Crystal	Space group	Case	Functional	Result	measured
alpha-quartz silicon(IV) oxide	P3₂21	-	the Bethe-Salpeter equation (on r2SCAN's bands)	BSE binding energy of the lowest singlet exciton 1.245 eV; E(first bright exciton) − E(S1) 1063 meV; E(S1) − E(T1) 236.6 meV	exciton binding energy = 0.6 eV (α-quartz, single crystal, approximate, absorption edge minus first exciton peak)
fergusonite lutetium orthoniobate	C2/c	-	the Bethe-Salpeter equation (on r2SCAN's bands)	BSE binding energy of the lowest singlet exciton 1.015 eV; E(first bright exciton) − E(S1) 479 meV; energy of the first non-dark singlet exciton relative to the lowest singlet 79 meV; total oscillator strength per unit volume of the lowest-energy bright exciton 0.29 per nm³; polarization-maximized oscillator strength of the lowest bright excitonic transition 0.9 per nm³; E(S1) − E(T1) 141.1 meV	-
Tl₃InCl₆	P2₁/c	gap: HSE06	the Bethe-Salpeter equation (on r2SCAN's bands)	BSE binding energy of the lowest singlet exciton 0.564 eV; E(S1) − E(T1) 155.4 meV	-
K₂TlScF₆	F4̄3m	-	the Bethe-Salpeter equation (on r2SCAN's bands)	BSE binding energy of the lowest singlet exciton 1.659 eV; E(first bright exciton) − E(S1) 0.000 meV; total oscillator strength per unit volume of the lowest-energy bright exciton 12.69 per nm³; polarization-maximized oscillator strength of the lowest bright excitonic transition 12.7 per nm³; E(S1) − E(T1) 1191.3 meV	-
caesium hexachlorotantalate (CsTaCl₆)	C2/c	-	the Bethe-Salpeter equation (on r2SCAN's bands)	BSE binding energy of the lowest singlet exciton 2.005 eV; E(first bright exciton) − E(S1) 620 meV; energy of the first non-dark singlet exciton relative to the lowest singlet 549 meV; total oscillator strength per unit volume of the lowest-energy bright exciton 0.17 per nm³; polarization-maximized oscillator strength of the lowest bright excitonic transition 0.5 per nm³; E(S1) − E(T1) 270.6 meV	-
cristobalite-type BPO4	I-4	-	the Bethe-Salpeter equation (on r2SCAN's bands)	BSE binding energy of the lowest singlet exciton 1.356 eV; E(first bright exciton) − E(S1) 627 meV; total oscillator strength per unit volume of the lowest-energy bright exciton 0.13 per nm³; polarization-maximized oscillator strength of the lowest bright excitonic transition 0.4 per nm³; E(S1) − E(T1) 421.2 meV	-
wolframite indium orthotantalate	P2/c	-	the Bethe-Salpeter equation (on r2SCAN's bands)	BSE binding energy of the lowest singlet exciton 0.730 eV; E(first bright exciton) − E(S1) 102 meV; energy of the first non-dark singlet exciton relative to the lowest singlet 102 meV; total oscillator strength per unit volume of the lowest-energy bright exciton 0.22 per nm³; polarization-maximized oscillator strength of the lowest bright excitonic transition 0.6 per nm³; E(S1) − E(T1) 120.9 meV	-
Na2ThTeO6	P21	gap: HSE06	the Bethe-Salpeter equation (on r2SCAN's bands)	BSE binding energy of the lowest singlet exciton 1.149 eV; E(S1) − E(T1) 211.2 meV	-
Ca₂Mg₂TiSiO₈	Pmn2₁	-	the Bethe-Salpeter equation (on r2SCAN's bands)	BSE binding energy of the lowest singlet exciton 2.218 eV; E(first bright exciton) − E(S1) 262 meV; energy of the first non-dark singlet exciton relative to the lowest singlet 0.000 meV; total oscillator strength per unit volume of the lowest-energy bright exciton 0.12 per nm³; polarization-maximized oscillator strength of the lowest bright excitonic transition 0.4 per nm³; E(S1) − E(T1) 311.9 meV	-
BaBeP2O7	C2	-	the Bethe-Salpeter equation (on r2SCAN's bands)	BSE binding energy of the lowest singlet exciton 1.157 eV; E(first bright exciton) − E(S1) 0.000 meV; total oscillator strength per unit volume of the lowest-energy bright exciton 0.22 per nm³; polarization-maximized oscillator strength of the lowest bright excitonic transition 0.7 per nm³; E(S1) − E(T1) 251.1 meV	-
Ba₃Lu₄O₉	R3	-	the Bethe-Salpeter equation (on r2SCAN's bands)	BSE binding energy of the lowest singlet exciton 0.445 eV; energy of the first non-dark singlet exciton relative to the lowest singlet 0.000 meV	-
Li₃SbSe₄	P4̄3m	-	the Bethe-Salpeter equation (on r2SCAN's bands)	BSE binding energy of the lowest singlet exciton 1.231 eV; E(first bright exciton) − E(S1) 420 meV; total oscillator strength per unit volume of the lowest-energy bright exciton 0.82 per nm³; polarization-maximized oscillator strength of the lowest bright excitonic transition 0.8 per nm³; E(S1) − E(T1) 314.5 meV	-
Ba4S3Cl2	R-3m	gap: HSE06	the Bethe-Salpeter equation (on r2SCAN's bands)	BSE binding energy of the lowest singlet exciton 0.575 eV; E(first bright exciton) − E(S1) 0.000 meV; total oscillator strength per unit volume of the lowest-energy bright exciton 0.10 per nm³; polarization-maximized oscillator strength of the lowest bright excitonic transition 0.2 per nm³; E(S1) − E(T1) 96.2 meV	-
BaCd(SO₄)₂	C2	-	the Bethe-Salpeter equation (on r2SCAN's bands)	BSE binding energy of the lowest singlet exciton 1.230 eV; E(first bright exciton) − E(S1) 439 meV; energy of the first non-dark singlet exciton relative to the lowest singlet 302 meV; total oscillator strength per unit volume of the lowest-energy bright exciton 0.15 per nm³; polarization-maximized oscillator strength of the lowest bright excitonic transition 0.4 per nm³; E(S1) − E(T1) 142.6 meV	-
lanthanum lutetium oxide (LaLuO₃)	Pnma	gap: HSE06	the Bethe-Salpeter equation (on r2SCAN's bands)	BSE binding energy of the lowest singlet exciton 0.645 eV; E(first bright exciton) − E(S1) 0.000 meV; total oscillator strength per unit volume of the lowest-energy bright exciton 0.34 per nm³; polarization-maximized oscillator strength of the lowest bright excitonic transition 1.0 per nm³; E(S1) − E(T1) 21.2 meV	-
BiAlBr₄	P3₁	gap: HSE06	the Bethe-Salpeter equation (on r2SCAN's bands)	BSE binding energy of the lowest singlet exciton 0.689 eV; E(first bright exciton) − E(S1) 433 meV; E(S1) − E(T1) 313.1 meV	-
Ba2LuNbO6	Fm-3m	gap: HSE06	the Bethe-Salpeter equation (on r2SCAN's bands)	BSE binding energy of the lowest singlet exciton 0.727 eV; E(first bright exciton) − E(S1) 207 meV; total oscillator strength per unit volume of the lowest-energy bright exciton 2.75 per nm³; polarization-maximized oscillator strength of the lowest bright excitonic transition 2.8 per nm³; E(S1) − E(T1) 168.4 meV	-
Cs3Bi2Br9	P-3m1	gap: HSE06	the Bethe-Salpeter equation (on r2SCAN's bands)	BSE binding energy of the lowest singlet exciton 0.337 eV; E(first bright exciton) − E(S1) 0.000 meV; total oscillator strength per unit volume of the lowest-energy bright exciton 0.39 per nm³; polarization-maximized oscillator strength of the lowest bright excitonic transition 1.2 per nm³; E(S1) − E(T1) 437.1 meV	-
Rb₂LiAlF₆	Fm3̄m	-	the Bethe-Salpeter equation (on r2SCAN's bands)	BSE binding energy of the lowest singlet exciton 1.583 eV; E(first bright exciton) − E(S1) 296 meV; energy of the first non-dark singlet exciton relative to the lowest singlet 296 meV; total oscillator strength per unit volume of the lowest-energy bright exciton 16.90 per nm³; polarization-maximized oscillator strength of the lowest bright excitonic transition 16.9 per nm³; E(S1) − E(T1) 272.2 meV	-
CsYMgCl₆	P312	-	the Bethe-Salpeter equation (on r2SCAN's bands)	BSE binding energy of the lowest singlet exciton 2.087 eV; E(first bright exciton) − E(S1) 121 meV; total oscillator strength per unit volume of the lowest-energy bright exciton 0.45 per nm³; polarization-maximized oscillator strength of the lowest bright excitonic transition 0.7 per nm³; E(S1) − E(T1) 215.0 meV	-
calcite-type AlBO3	R-3c	-	the Bethe-Salpeter equation (on r2SCAN's bands)	BSE binding energy of the lowest singlet exciton 1.392 eV; E(first bright exciton) − E(S1) 696 meV; total oscillator strength per unit volume of the lowest-energy bright exciton 2.67 per nm³; polarization-maximized oscillator strength of the lowest bright excitonic transition 4.0 per nm³; E(S1) − E(T1) 244.9 meV	-
zircon-type hafnium(IV) silicate	-	-	the Bethe-Salpeter equation (on r2SCAN's bands)	BSE binding energy of the lowest singlet exciton 1.185 eV; E(first bright exciton) − E(S1) 3 meV; energy of the first non-dark singlet exciton relative to the lowest singlet 3 meV; E(S1) − E(T1) 123.0 meV	-
Lu2MgTiO6	P21/c	-	the Bethe-Salpeter equation (on r2SCAN's bands)	BSE binding energy of the lowest singlet exciton 1.071 eV; E(first bright exciton) − E(S1) 0.000 meV; energy of the first non-dark singlet exciton relative to the lowest singlet 0.000 meV; total oscillator strength per unit volume of the lowest-energy bright exciton 0.26 per nm³; polarization-maximized oscillator strength of the lowest bright excitonic transition 0.8 per nm³; E(S1) − E(T1) 200.2 meV	-
Na₂Be₂O₃	I2₁3	-	the Bethe-Salpeter equation (on r2SCAN's bands)	BSE binding energy of the lowest singlet exciton 1.146 eV; E(first bright exciton) − E(S1) 333 meV; total oscillator strength per unit volume of the lowest-energy bright exciton 1.24 per nm³; polarization-maximized oscillator strength of the lowest bright excitonic transition 1.2 per nm³; E(S1) − E(T1) 151.2 meV	-
Li₃NbSe₄	P4̄3m	-	the Bethe-Salpeter equation (on r2SCAN's bands)	BSE binding energy of the lowest singlet exciton 1.678 eV; E(first bright exciton) − E(S1) 286 meV; energy of the first non-dark singlet exciton relative to the lowest singlet 286 meV; total oscillator strength per unit volume of the lowest-energy bright exciton 0.52 per nm³; polarization-maximized oscillator strength of the lowest bright excitonic transition 0.5 per nm³; E(S1) − E(T1) 274.3 meV	-
lithium metaborate (LiBO₂)	P2₁	-	the Bethe-Salpeter equation (on r2SCAN's bands)	BSE binding energy of the lowest singlet exciton 1.898 eV; E(first bright exciton) − E(S1) 772 meV; energy of the first non-dark singlet exciton relative to the lowest singlet 284 meV; total oscillator strength per unit volume of the lowest-energy bright exciton 1.31 per nm³; polarization-maximized oscillator strength of the lowest bright excitonic transition 3.9 per nm³; E(S1) − E(T1) 194.7 meV	-
LiPbBr₃	R3c	gap: HSE06	the Bethe-Salpeter equation (on r2SCAN's bands)	BSE binding energy of the lowest singlet exciton 0.663 eV; E(first bright exciton) − E(S1) 0.000 meV; energy of the first non-dark singlet exciton relative to the lowest singlet 0.000 meV; total oscillator strength per unit volume of the lowest-energy bright exciton 3.65 per nm³; polarization-maximized oscillator strength of the lowest bright excitonic transition 11.0 per nm³; E(S1) − E(T1) 318.8 meV	-
KClO4·H2O	P1	-	the Bethe-Salpeter equation (on r2SCAN's bands)	BSE binding energy of the lowest singlet exciton 2.530 eV; E(first bright exciton) − E(S1) 1113 meV; total oscillator strength per unit volume of the lowest-energy bright exciton 0.69 per nm³; polarization-maximized oscillator strength of the lowest bright excitonic transition 2.1 per nm³; E(S1) − E(T1) 717.8 meV	-
BaHf(BO₃)₂	R3̄c	gap: HSE06	the Bethe-Salpeter equation (on r2SCAN's bands)	BSE binding energy of the lowest singlet exciton 1.116 eV; E(first bright exciton) − E(S1) 436 meV; E(S1) − E(T1) 51.1 meV	-
sodium ethanedioate (Na₂C₂O₄)	P1̄	-	the Bethe-Salpeter equation (on r2SCAN's bands)	BSE binding energy of the lowest singlet exciton 3.784 eV; E(first bright exciton) − E(S1) 2571 meV; energy of the first non-dark singlet exciton relative to the lowest singlet 151 meV; total oscillator strength per unit volume of the lowest-energy bright exciton 0.14 per nm³; polarization-maximized oscillator strength of the lowest bright excitonic transition 0.4 per nm³; E(S1) − E(T1) 447.2 meV	-
double perovskite K₂LiInF₆	-	gap: HSE06	the Bethe-Salpeter equation (on r2SCAN's bands)	BSE binding energy of the lowest singlet exciton 2.149 eV; E(first bright exciton) − E(S1) 427 meV; total oscillator strength per unit volume of the lowest-energy bright exciton 6.04 per nm³; polarization-maximized oscillator strength of the lowest bright excitonic transition 6.0 per nm³; E(S1) − E(T1) 488.6 meV	-
Li2TiO3	P3112	-	the Bethe-Salpeter equation (on r2SCAN's bands)	BSE binding energy of the lowest singlet exciton 0.815 eV; E(first bright exciton) − E(S1) 248 meV; energy of the first non-dark singlet exciton relative to the lowest singlet 0.000 meV; total oscillator strength per unit volume of the lowest-energy bright exciton 1.27 per nm³; polarization-maximized oscillator strength of the lowest bright excitonic transition 1.9 per nm³; E(S1) − E(T1) 35.6 meV	-